Computed values

Within rev-vdW-DF2, the band of the Si-O stretch of OH bonded to Si (mixed with the motion of the slab's own bonds; the higher in wavenumber of 2 such; one mode per cell) at the reacting site after the step O-HfCl3* + iPrOH → O-HfCl2(OiPr)* + HCl (earlier: HfCl4 binds at O-H and loses Cl as HCl) on α-cristobalite SiO₂(101) surface with 4.9 single silanol groups per nm² (lateral cell size 1.6 nm²) (remark: such values missed their lab check in r2SCAN+rVV10; the product may have lower forms) is found to have a harmonic frequency of 955 cm^-1.